Calculated properties

compound & space group & system & theory & remark & CBM effective mass [m₀] \\
\hline
ZnInGaSe₂Te₂ & C2, no. 5 & - & HSE & - & 0.16 \\
InGa₂S₂Se & Cm, no. 8 & - & r²SCAN-L & - & 0.31 \\
Al₃GaPAs₃ & Cm, no. 8 & - & GGA-PBEsol & - & 0.12 \\
InGa₅Se₅S & Cm, no. 8 & two-dimensional (2D) nanosheet, 1-layer slab & r²SCAN+D3(BJ) & - & 0.19 \\
TeS₂ & C2, no. 5 & two-dimensional (2D) nanosheet, layer count 2 & HSE06+D3 & - & 0.88 \\
InGaSe3 & Cmc21 & sheet, 2 layers & r²SCAN+D3(BJ) & - & 0.19 \\
MgCd₄S₃TeSe & Pm, no. 6 & - & GGA-PBEsol & - & 0.11 \\
InSiTe₃ & P3̄1m, no. 162 & two-dimensional (2D) nanosheet, 1-layer slab & r²SCAN+D4 & - & 0.34 \\
Ca₂HFBrCl & I2₁2₁2₁, no. 24 & - & r²SCAN+D3(BJ) & - & 0.66 \\
Mo₂SSeTe₂ & Cm, no. 8 & two-dimensional (2D) nanosheet, layer count 3 & r²SCAN+D3(BJ) & - & 0.65 \\
Cd4TeS2Se & Cm & - & LAK & - & 0.14 \\
RaI4 & P-1 & - & GGA-PBEsol & - & 0.47 \\
Tl3GaS4 & I422 & - & r²SCAN & - & 0.30 \\
ScSe₂ & P1̄, no. 2 & two-dimensional (2D) nanosheet, layer count 2 & DFT-LDA & - & 0.81 \\
CdHgZn₂Se₄ & Pm, no. 6 & - & GGA-PBEsol & doubtful: the gap is so narrow that the bands may be inverted & 0.03 \\
ZrMnIrSi & F-43m & - & GGA-PBEsol & doubtful & 1.12 \\
Cd₂Al₈Sb₂AsP₅Se₂ & Pm, no. 6 & - & GGA-PBEsol & doubtful & 0.37 \\
Al3InPAsSb2 & Amm2 & - & r²SCAN+rVV10 & - & 0.20 \\
Mg2CdZn2Se5 & R3m & - & HLE16 & - & 0.23 \\
GaSF & Pnnm, no. 58 & two-dimensional (2D) nanosheet, layer count 3 & HISS & - & 0.33 \\
ScCuSSe & C2/m, no. 12 & - & r²SCAN+D3(BJ) & - & 0.88 \\
Ba₂CaCdTi₂Se₈ & Pm, no. 6 & - & GGA-PBEsol & doubtful & 1.55 \\
Cs₂SnBr₄I₂ & I4/mmm, no. 139 & - & GGA-PBEsol & - & 0.28 \\
LaAlSiO₅ & C2/c, no. 15 & - & OFR2 & doubtful & 8.03 \\
CsAuS2 & P4/mbm & - & GGA-PBEsol & - & 0.58 \\
Zr₄Au₄Al₃Ga & P4̄3m, no. 215 & - & r²SCAN+D3(BJ)-ATM & - & 0.42 \\
HgZnS₂ & Pmn2₁, no. 31 & - & MS1 & - & 0.11 \\
HfMo₂O₈ & P3̄m1, no. 164 & two-dimensional (2D) nanosheet, layer count 2 & HSE & - & 0.65 \\
NaCuAgPS₄ & I4̄, no. 82 & - & r²SCAN & - & 0.27 \\
SnGeSi₅C & I4̄, no. 82 & - & DFT-LDA & - & 0.25 \\
Ca₂WO₅ & C2, no. 5 & - & mBEEF & - & 3.32 \\
NbCoTe₂ & P3m1, no. 156 & - & LAK & - & 0.87 \\